- Ba$_{6}$PdAg$_{5}$(100) surface in Cmmm, orthorhombic, 8.4 Å thin film: MACE-MPA-0 (machine-learned potential) surface energy σ 0.36 J m⁻²
- Rh$_{5}$Cu(101) surface in P4/mmm, tetragonal, 10.4 Å thin film: DFT-r2SCAN surface energy σ 2.42 J m⁻²
- Ti$_{2}$BN(001) surface in Cmcm, orthorhombic, 4.5 Å thin film: DFT-r2SCAN nearest-neighbor distance averaged over all atoms 1.935 Å, separation of the film's two opposite outermost atomic planes 3.177 Å, shortest interatomic contact 1.745 Å
- L12 NbRu3 in Pm-3m, Cr substituting for Nb, 1 in 8: r2SCAN-L (remark: doubtful: it includes the strain energy of another functional's geometry) substitution energy 1.18 eV
- Ti$_{2}$MnFe(110) surface in P4/mmm, tetragonal, 4.1 Å thin film: DFT-r2SCAN (remark: doubtful) workfunction 4.23 eV
- Mg4Au2In in R-3m, neutral Mg vacancy (10-fold site), 28-atom cell, from the pure elements: revTPSS (remark: doubtful: it includes the strain energy of another functional's geometry) defect formation enthalpy ΔH$_{f}$ 0.75 eV
- zircon-type YAsO$_{4}$: PBE0 computed E$_{g}$ 6.55 eV
- CrSbS$_{3}$(001) surface in Pnma, orthorhombic, 18.8 Å thin film: HSE12 electron affinity 3.97 eV
- Sc$_{2}$Cu$_{2}$In in P4/mbm, tetragonal: DFT-PBEsol E$_{f}$ -0.40 eV/atom
- CuAlSeTe in Cc, monoclinic: DFT (LDA) harmonic mean of the directional hole effective masses 0.249 mₑ
- Li$_{2}$Cu$_{2}$TiS$_{4}$ in I$\bar{4}$2m, tetragonal: DFT-PBEsol V/N 18.4 A^3/atom
- RbO$_{2}$F$_{2}$ in C2/m, monoclinic: DFT-PBEsol a-axis lattice constant 6.690 Å, lattice parameter b 4.400 Å, length of lattice vector c 6.941 Å, calculated density 2.527 g/cm^3, nearest-neighbor distance averaged over all atoms 1.811 Å, lattice parameter β (conventional cell) 90.05 °